Calculated properties

Q: What does r2SCAN give for rhombohedral scandium zirconium nitride Sc$_{6}$ZrN$_{7}$ (space group R-3)?
A: The ρ(300 K) for 8 nm × 8 nm wire from r2SCAN is 43.5 uOhm cm.

Q: What does r2SCAN give for hexagonal hafnium titanium lead boride Hf$_{3}$Ti$_{2}$PbB$_{8}$ (space group P-6m2)?
A: The ρ(300 K) for 8 nm × 8 nm wire from r2SCAN is 27.7 uOhm cm.

Q: What does r2SCAN give for cubic Dy$_{2}$RhAg intermetallic (space group Fm-3m)?
A: The ρ(300 K) for 8 nm × 8 nm wire from r2SCAN is 25.0 uOhm cm.

Task: estimate the r2SCAN result for cubic ErHg$_{2}$In intermetallic (space group Fm-3m).
Answer: ρ(300 K) for 8 nm × 8 nm wire from r2SCAN 49.1 uOhm cm

Q: What does r2SCAN give for tetragonal BaCu$_{9}$Zn$_{4}$ intermetallic (space group I4/mcm)?
A: The ρ(300 K) for 8 nm × 8 nm wire from r2SCAN is 22.9 uOhm cm.

Task: estimate the r2SCAN result for tetragonal ordered Hf$_{0.5}$Zr$_{0.5}$N (space group P4/mmm).
Answer: ρ(300 K) for 8 nm × 8 nm wire from r2SCAN 21.2 uOhm cm

Task: estimate the r2SCAN result for tetragonal Pd$_{2}$AuZn intermetallic (space group P4/mmm).
Answer: ρ(300 K) for 8 nm × 8 nm wire from r2SCAN 23.1 uOhm cm

Task: estimate the r2SCAN result for Sc2PdAg (space group Fm-3m).
Answer: ρ(300 K) for 8 nm × 8 nm wire from r2SCAN 25.8 uOhm cm

Q: What does r2SCAN give for Ni9In7Ga2 (space group P-62m)?
A: The ρ(300 K) for 8 nm × 8 nm wire from r2SCAN is 7.5 uOhm cm.

Q: What does r2SCAN give for hexagonal B4 S1 Zr3 (space group P-6m2)?
A: The ρ(300 K) for 8 nm × 8 nm wire from r2SCAN is 41.4 uOhm cm.

Task: estimate the r2SCAN result for tetragonal Ni$_{3}$PtAl$_{4}$ intermetallic (space group P4/mmm).
Answer: ρ(300 K) for 8 nm × 8 nm wire from r2SCAN 20.9 uOhm cm

Q: What does r2SCAN give for tetragonal tantalum tungsten boride TaWB$_{2}$ (space group I-4m2)?
A: The ρ(300 K) for 8 nm × 8 nm wire from r2SCAN is 28.2 uOhm cm.

Q: What does r2SCAN give for Pd5InAs (space group P4/mmm)?
A: The ρ(300 K) for 8 nm × 8 nm wire from r2SCAN is 39.8 uOhm cm.

Task: estimate the r2SCAN result for Rb3Zn4As4I (space group P4/mmm).
Answer: ρ(300 K) for 8 nm × 8 nm wire from r2SCAN 35.5 uOhm cm

Q: What does r2SCAN give for tetragonal vanadium chromium silicide VCr$_{2}$Si$_{6}$ (space group I4/mmm)?
A: The ρ(300 K) for 8 nm × 8 nm wire from r2SCAN is 38.6 uOhm cm.

Q: What does r2SCAN give for B31 NiSi?
A: The ρ(300 K) for 8 nm × 8 nm wire from r2SCAN is 17.1 uOhm cm.

Q: What does r2SCAN give for cubic rhodium telluride RhTe$_{2}$ (space group Pa-3)?
A: The ρ(300 K) for 8 nm × 8 nm wire from r2SCAN is 67.3 uOhm cm.

Q: What does r2SCAN give for hexagonal vanadium osmium beryllium boride VOs$_{3}$BeB$_{7}$ (space group P6$_{3}$mc)?
A: The ρ(300 K) for 8 nm × 8 nm wire from r2SCAN is 10.8 uOhm cm.

Q: What does r2SCAN give for rhombohedral scandium zirconium oxide Sc$_{7}$ZrO$_{4}$ (space group R3m)?
A: The ρ(300 K) for 8 nm × 8 nm wire from r2SCAN is 150.7 uOhm cm.

Q: What does r2SCAN give for LiPd2Ga (space group I4/mmm)?
A: The ρ(300 K) for 8 nm × 8 nm wire from r2SCAN is 10.9 uOhm cm.

Task: estimate the r2SCAN result for Hf2InC MAX phase (space group P63/mmc).
Answer: ρ(300 K) for 8 nm × 8 nm wire from r2SCAN 18.8 uOhm cm

Q: What does r2SCAN give for trigonal hafnium tantalum niobium carbide HfTa$_{9}$Nb$_{2}$C$_{6}$ (space group P31m)?
A: The ρ(300 K) for 8 nm × 8 nm wire from r2SCAN is 59.1 uOhm cm.

Q: What does r2SCAN give for tetragonal calcium boride CaB$_{4}$ (space group P4/mbm)?
A: The ρ(300 K) for 8 nm × 8 nm wire from r2SCAN is 62.0 uOhm cm.

Q: What does r2SCAN give for hexagonal scandium titanium boride ScTiB$_{4}$ (space group P6/mmm)?
A: The ρ(300 K) for 8 nm × 8 nm wire from r2SCAN is 17.9 uOhm cm.

Q: What does r2SCAN give for ScZr3N4 (space group Pm-3m)?
A: The ρ(300 K) for 8 nm × 8 nm wire from r2SCAN is 20.2 uOhm cm.

Q: What does r2SCAN give for trigonal potassium yttrium oxide K$_{2}$YO$_{2}$ (space group P-3m1)?
A: The ρ(300 K) for 8 nm × 8 nm wire from r2SCAN is 18.4 uOhm cm.

Task: estimate the r2SCAN result for rhombohedral Na$_{3}$CaAg$_{8}$ intermetallic (space group R3m).
Answer: ρ(300 K) for 8 nm × 8 nm wire from r2SCAN 22.4 uOhm cm

Task: estimate the r2SCAN result for rhombohedral magnesium silver boride Mg$_{2}$AgB$_{3}$ (space group R-3m).
Answer: ρ(300 K) for 8 nm × 8 nm wire from r2SCAN 19.9 uOhm cm

Task: estimate the r2SCAN result for La2RuIrB2 (space group P21).
Answer: ρ(300 K) for 8 nm × 8 nm wire from r2SCAN 121.4 uOhm cm

Q: What does r2SCAN give for PtIrO2 (space group R-3m)?
A: The ρ(300 K) for 8 nm × 8 nm wire from r2SCAN is 14.4 uOhm cm.

Q: What does r2SCAN give for YB2C2 (space group P4/mbm)?
A: The ρ(300 K) for 8 nm × 8 nm wire from r2SCAN is 34.7 uOhm cm.

Q: What does r2SCAN give for rhombohedral C1 N1 Ti2 (space group R-3m)?
A: The ρ(300 K) for 8 nm × 8 nm wire from r2SCAN is 24.1 uOhm cm.